Computed values

Calculations on Ti3NiAl2C (space group R3m) (no spin) with DFT (r2SCAN) yield a calculated density of 4.77 g/cm3, a cohesive energy (E_coh) of 5.49 eV atom⁻¹ and a N(EF) of 0.647 per eV per atom.

With DFT (r2SCAN), we obtain for V54B (space group No. 123) (nonmagnetic calculation) a calculated density of 6.32 g/cm3, a cohesive energy (E_coh) of 4.70 eV atom⁻¹ and a N(EF) of 1.506 per eV per atom.

With DFT-PBEsol, we obtain for TaSe4 (space group No. 124) a calculated density of 7.50 g/cm3, a decomposition energy ΔEd (compound minus competing phases) of 12 meV/atom and a N(EF) of 0.25 per eV per atom.

Calculations on magnesium pyrovanadate (Mg2V2O7) (space group No. 15) with r2SCAN+rVV10 yield a calculated density of 3.05 g/cm3, a decomposition energy ΔEd (compound minus competing phases) of 22 meV/atom and a cohesive energy (E_coh) of 5.83 eV atom⁻¹. In experiments on Mg2V2O7 (phase not stated), the density is 3.1 g/cm³ (298 K).

With DFT (r2SCAN), we obtain for Ag2MgSiS4 (space group No. 7) a calculated density of 3.80 g/cm3, a decomposition energy ΔEd (compound minus competing phases) of 2 meV/atom and a cohesive energy (E_coh) of 3.77 eV atom⁻¹.

With r2SCAN+rVV10, we obtain for Ba2SnTe3 (space group No. 15) a calculated density of 5.35 g/cm3, a decomposition energy ΔEd (compound minus competing phases) of 51 meV/atom and a cohesive energy (E_coh) of 4.02 eV atom⁻¹.

Calculations on Ti4NiAl11 (space group No. 99) with DFT (r2SCAN) yield a calculated density of 3.73 g/cm3, a decomposition energy ΔEd (compound minus competing phases) of 58 meV/atom, a cohesive energy (E_coh) of 4.36 eV atom⁻¹ and a N(EF) of 0.32 per eV per atom.

Calculations on SrNi3Ge2 (space group No. 194) with DFT (r2SCAN) yield a calculated density of 6.83 g/cm3, a decomposition energy ΔEd (compound minus competing phases) of 4 meV/atom, a cohesive energy (E_coh) of 4.37 eV atom⁻¹ and a N(EF) of 0.43 per eV per atom.

Calculations on YCoSn (space group No. 62) with DFT (r2SCAN) yield a calculated density of 6.99 g/cm3, a decomposition energy ΔEd (compound minus competing phases) of 64 meV/atom, a cohesive energy (E_coh) of 4.52 eV atom⁻¹ and a N(EF) of 0.52 per eV per atom.

Calculations on TiRhAl5 (space group No. 123) with DFT (r2SCAN) yield a calculated density of 4.24 g/cm3, a decomposition energy ΔEd (compound minus competing phases) of 23 meV/atom, a cohesive energy (E_coh) of 4.62 eV atom⁻¹ and a N(EF) of 0.36 per eV per atom.

Calculations on AgCuIn2Sn2S8 (space group Imm2) with DFT (r2SCAN) yield a calculated density of 4.88 g/cm3, a decomposition energy ΔEd (compound minus competing phases) of 9 meV/atom and a cohesive energy (E_coh) of 3.55 eV atom⁻¹.

With r2SCAN+U, we obtain for CoTi7V16O32 (space group No. 121) a calculated density of 4.65 g/cm3, a decomposition energy ΔEd (compound minus competing phases) of 33 meV/atom and a N(EF) of 0.24 per eV per atom.

Calculations on Pb4GeTe5 (space group No. 166) with r2SCAN+rVV10 yield a calculated density of 7.86 g/cm3, a decomposition energy ΔEd (compound minus competing phases) of 26 meV/atom and a cohesive energy (E_coh) of 3.28 eV atom⁻¹.

Calculations on SrTiTeO6 (space group No. 163) with DFT (r2SCAN) yield a calculated density of 4.76 g/cm3, a decomposition energy ΔEd (compound minus competing phases) of -39 meV/atom and a cohesive energy (E_coh) of 5.32 eV atom⁻¹.

Calculations on cubic strontium chromite with DFT (r2SCAN) yield a calculated density of 5.63 g/cm3, a decomposition energy ΔEd (compound minus competing phases) of 23 meV/atom, a cohesive energy (E_coh) of 5.44 eV atom⁻¹ and a N(EF) of 0.45 per eV per atom.

With r2SCAN+U, we obtain for SrCoP2O7 (space group No. 14) a calculated density of 3.81 g/cm3 and a decomposition energy ΔEd (compound minus competing phases) of -7 meV/atom.

Calculations on MgBeSn2P4 (space group No. 82) with DFT (r2SCAN) yield a calculated density of 3.67 g/cm3, a decomposition energy ΔEd (compound minus competing phases) of 30 meV/atom and a cohesive energy (E_coh) of 3.52 eV atom⁻¹.

Calculations on Sc3Ni6Pb5 (space group No. 71) with DFT (r2SCAN) yield a calculated density of 10.01 g/cm3, a decomposition energy ΔEd (compound minus competing phases) of 150 meV/atom, a cohesive energy (E_coh) of 4.03 eV atom⁻¹ and a N(EF) of 0.81 per eV per atom.

Calculations on Bi2S6O21 (space group P-1) with DFT (r2SCAN) yield a calculated density of 4.01 g/cm3, a decomposition energy ΔEd (compound minus competing phases) of -37 meV/atom and a cohesive energy (E_coh) of 4.19 eV atom⁻¹.

Calculations on Y3GaN2 (space group No. 194) with hybrid DFT (HSE06) yield a calculated density of 5.61 g/cm3 and a decomposition energy ΔEd (compound minus competing phases) of 104 meV/atom.

With DFT (r2SCAN), we obtain for YPd2Cu2Ag (space group No. 44) a calculated density of 9.19 g/cm3, a decomposition energy ΔEd (compound minus competing phases) of -6 meV/atom, a cohesive energy (E_coh) of 4.32 eV atom⁻¹ and a N(EF) of 0.26 per eV per atom.

With DFT-PBEsol, we obtain for BaCaAg3 (space group No. 63) a calculated density of 6.10 g/cm3, a decomposition energy ΔEd (compound minus competing phases) of 17 meV/atom and a N(EF) of 0.52 per eV per atom.

Calculations on Ag2Al2Se3S (space group C2) with DFT (r2SCAN) yield a calculated density of 4.72 g/cm3, a decomposition energy ΔEd (compound minus competing phases) of 3 meV/atom and a cohesive energy (E_coh) of 3.71 eV atom⁻¹.

With r2SCAN+rVV10, we obtain for half-Heusler LiMgAs a calculated density of 3.03 g/cm3, a decomposition energy ΔEd (compound minus competing phases) of -90 meV/atom and a cohesive energy (E_coh) of 3.05 eV atom⁻¹.